Simulation summary

ThZr3Pt4 (space group Cm); r2SCAN meta-GGA; total magnetic moment per atom 0.00 μ_B/atom
GaBN2 (space group Pna21); r2SCAN meta-GGA; total magnetic moment per atom 0.00 μ_B/atom
CuMg17(CN2)18 (space group C2/m); r2SCAN meta-GGA; total magnetic moment per atom 0.01 μ_B/atom
B2S2O9 (space group C2); r2SCAN+rVV10; total magnetic moment per atom 0.00 μ_B/atom
Ni3PtSi4 (space group P21/m); r2SCAN meta-GGA; total magnetic moment per atom 0.00 μ_B/atom
SiSeF8 (space group P212121); r2SCAN+rVV10; total magnetic moment per atom 0.00 μ_B/atom
Ba2CuCoN2 (space group P21/m); r2SCAN meta-GGA; total magnetic moment per atom 0.00 μ_B/atom
NiFe2SiO6 (space group C2/m); r2SCAN+U; total magnetic moment per atom 0.10 μ_B/atom
Sr3LaScAs4 (space group Pnma); r2SCAN meta-GGA; total magnetic moment per atom 0.00 μ_B/atom
silver metasilicate (space group P212121); r2SCAN meta-GGA; total magnetic moment per atom 0.00 μ_B/atom
SrMg3In (space group Pmma); r2SCAN meta-GGA; total magnetic moment per atom 0.00 μ_B/atom
Nb3Ag5 (space group C2/m); r2SCAN meta-GGA; total magnetic moment per atom 0.00 μ_B/atom
Cu2GeSb2S6 (space group I-42m); optB86b-vdW; total magnetic moment per atom 0.00 μ_B/atom
Ta3Mo3C (space group P21/m); r2SCAN meta-GGA; total magnetic moment per atom 0.00 μ_B/atom
CoNb2Mo2S8 (space group Imm2); r2SCAN+rVV10; total magnetic moment per atom 0.00 μ_B/atom
Ti2W3Ni (space group P4/mmm); BEEF-vdW; total magnetic moment per atom 0.00 μ_B/atom
CaNiAu5As3 (space group Pm); r2SCAN meta-GGA; total magnetic moment per atom 0.00 μ_B/atom
CaLaNiFeO6 (space group Pc); r2SCAN+U; total magnetic moment per atom 0.50 μ_B/atom
Cr3Th4N8 (space group I4/mmm); DFT (PBEsol); total magnetic moment per atom 0.00 μ_B/atom
Zn3CoTaN4 (space group P-1); r2SCAN meta-GGA (remark: the magnetic order is undecided); total magnetic moment per atom 0.22 μ_B/atom
BaSi6N8 (space group Imm2); r2SCAN+rVV10; total magnetic moment per atom 0.00 μ_B/atom
Li3ScNi2 (space group Fd-3m); r2SCAN meta-GGA; total magnetic moment per atom 0.00 μ_B/atom
cinnabar-type mercury(II) oxide; r2SCAN+rVV10; total magnetic moment per atom 0.00 μ_B/atom
Hf2TiNbGa2 (space group P42/mmc); r2SCAN meta-GGA; total magnetic moment per atom 0.00 μ_B/atom
InNbRuS5 (space group I41/amd); r2SCAN+rVV10 (remark: the magnetic order is undecided); total magnetic moment per atom 0.00 μ_B/atom
Y3MgSn2 (space group P-4m2); r2SCAN meta-GGA; total magnetic moment per atom 0.37 μ_B/atom
BaMn4F11 (space group P21); r2SCAN meta-GGA; total magnetic moment per atom 0.00 μ_B/atom
tetragonal BaTiO3 (space group P4mm); r2SCANh; total magnetic moment per atom 0.00 μ_B/atom
Cu3MoO6 (space group P-1); r2SCAN meta-GGA (remark: the magnetic order is undecided); total magnetic moment per atom 0.10 μ_B/atom
BaNiAlSi2 (space group P-6m2); r2SCAN meta-GGA; total magnetic moment per atom 0.00 μ_B/atom
zinc indium telluride (space group I-42m); r2SCAN+rVV10; total magnetic moment per atom 0.00 μ_B/atom
BiCuInSe4 (space group P-3m1); r2SCAN+rVV10; total magnetic moment per atom 0.00 μ_B/atom